* Fe2CoPd in Fm-3m, (100) surface: r2SCAN work function 4.03 eV
* La3Hf4N3 in R3: r2SCAN magnetic moment 0.00 μB per atom
* ordered W0.5Mo1.5N3 in P21/m: r2SCAN computed band gap 0.00 eV
* Ti2Co2NiCuZnIn in P4/nmm: r2SCAN (remark: the magnetic order is undecided) magnetic moment 0.00 μB per atom
* Mn3AlAs3 in Cm: r²SCAN+rVV10 formation energy -0.43 eV per atom
* Cr2Ge3O10 in Cm: r²SCAN+U+rVV10 magnetic moment 0.27 μB per atom
* TiW in Fd-3m: the RPA on formation and cohesion (on r²SCAN's orbitals) formation energy by the RPA 0.02 eV per atom, cohesive energy by the RPA 6.49 eV per atom
* Na3FeSc2Ir2O9 in P-6m2, double counting: following, kelvin: 600: r²SCAN+DMFT at 600 K magnetic ions' share of the states at the poorer edge of the gap by DMFT, taken as 0 if there is no gap or a wide band sets it 0.00 %
* Ca3La2N4 in C2/m, NM calculation: r2SCAN formation energy -1.14 eV per atom
* MgTiB2O6 in C2/c: r²SCAN+U formation energy -2.90 eV per atom
* Zn4O2NF in I-4: r2SCAN density 5.46 g/cm³, energy above competing phases 32 meV/atom, cohesive energy 3.45 eV/atom
* V8WGe in P2/m: r2SCAN volume 13.6 Å³ per atom